DFT results

Crystal; System; Method; Remark; Bader charge on I in the ground state [e]; I Bader charge (core-hole state, incl. hole charge) [e]; Bader electrons gained by the adsorbate upon core-hole creation (overestimates the charge transfer)
clean, distorted cubic TaN(100) surface; "I atom (bonded to Ta of the surface; one of 2 alike) of reacted SiI4 (split into I2Si (on Ta) and 2 × I (on Ta)), coverage 0.65 per nm²"; r²SCAN on r²SCAN+rVV10 geometries; "the thin slab distorts; the surface is metastable, as it has a lower form; other products may be lower"; -0.53; 0.03; 0.58